Formula  Space group  System  Functional  χ (semilocal DFT) [eV]  Semilocal ionization energy [eV]
HgF2·H2O  P21  (10-2) surface  r2SCAN+rVV10  5.35  7.67